First-principles data

Compound & Space group & System & Method & Remark & Result \\
\hline
cubic Mg₆Si₂NF & Fm3̄m, No. 225 & -1.6% isotropic strain within the (111) plane & PET-MAD-S 1.6 (machine-learned potential) & - & energy relative to the unstrained cell 4.060 meV/atom; mean in-plane stress, positive in tension -2.748 GPa \\
hexagonal CaIn₂ & P6₃/mmc, No. 194 & +1.5% isotropic strain within the (112̄0) plane & PET-OMat-S (machine-learned potential) & - & energy relative to the unstrained cell 2.637 meV/atom; mean in-plane stress, positive in tension 0.967 GPa \\
InGaS3 & Cmc21 & +1.2% biaxial strain in the (010) plane & SevenNet-l3i5+D3(BJ) (machine-learned potential) & - & energy relative to the unstrained cell 2.323 meV/atom; mean in-plane stress, positive in tension 1.381 GPa \\
RuO4 & C2/c & +2% biaxial strain in the (001) plane, other dimensions held & PET-MAD-S 1.6+D3(BJ) (machine-learned potential) & - & energy relative to the unstrained cell 1.239 meV/atom; mean in-plane stress, positive in tension 0.603 GPa \\
orthorhombic ordered SnS₀.₂Te₀.₈ & Imm2, No. 44 & -1.5% isotropic strain within the (100) plane & DFT (PBEsol) & - & energy relative to the unstrained cell 3.899 meV/atom; mean in-plane stress, positive in tension -1.414 GPa \\
monoclinic Ba₂LaNbO₆ & C2/m, No. 12 & ε_[010] = +1.5%, uniaxial & PET-MAD-S 1.6 (machine-learned potential) & - & energy relative to the unstrained cell 1.511 meV/atom; uniaxial stress, positive in tension 1.990 GPa \\
rhombohedral ordered In₀.₂Ga₀.₂Al₀.₆Sb & R3m, No. 160 & -3% isotropic strain within the (0001) plane & PET-OMat-S (machine-learned potential) & - & energy relative to the unstrained cell 18.18 meV/atom; mean in-plane stress, positive in tension -3.229 GPa \\
tetragonal ordered Hf₀.₅Zr₀.₅O₂ & P4̄m2, No. 115 & -1.2% isotropic strain within the (001) plane & r2SCAN meta-GGA & - & energy relative to the unstrained cell 6.742 meV/atom; mean in-plane stress, positive in tension -7.560 GPa \\
AgSnGaF6 & P3 & -0.75% biaxial strain in the (0001) plane & rev-vdW-DF2 & - & energy relative to the unstrained cell 0.687 meV/atom; mean in-plane stress, positive in tension -0.728 GPa \\
cubic Pb₇SnSe₈ & Fm3̄m, No. 225 & -0.5% isotropic strain within the (001) plane & DFT (PBEsol) & - & energy relative to the unstrained cell 0.708 meV/atom; mean in-plane stress, positive in tension -0.774 GPa \\
trigonal Ni₅Ag₃In₄ & P3m1, No. 156 & uniaxial strain ∥ [112̄0]: +4.5%, transverse dimensions constant & DFT (PBEsol) & doubtful & energy relative to the unstrained cell 17.50 meV/atom \\
tetragonal Pd₅ZnBi & P4/mmm, No. 123 & +1% isotropic strain within the (001) plane & r2SCAN meta-GGA & - & energy relative to the unstrained cell 1.241 meV/atom; mean in-plane stress, positive in tension 0.997 GPa \\
orthorhombic PbCd₃SeTe₃ & Pmm2, No. 25 & ε_biax = +1% in the (001) plane, all other strains zero & PET-OMat-S (machine-learned potential) & - & energy relative to the unstrained cell 1.552 meV/atom; mean in-plane stress, positive in tension 0.648 GPa \\
rhombohedral PbHfS₃ & R3̄, No. 148 & shear strain of +1.5% between the [112̄0] and [0001] directions & r2SCAN meta-GGA & - & energy relative to the unstrained cell 0.376 meV/atom; shear stress 0.321 GPa \\
BaCuTiH6 & F-43m & -1% uniaxial strain along [111] & PET-OMat-S (machine-learned potential) & - & energy relative to the unstrained cell 0.299 meV/atom; uniaxial stress, positive in tension -0.706 GPa \\
Y4Hf3 & I4/mmm & +3% biaxial strain in the (001) plane & PET-OMat-S (machine-learned potential) & - & energy relative to the unstrained cell 8.624 meV/atom; mean in-plane stress, positive in tension 1.621 GPa \\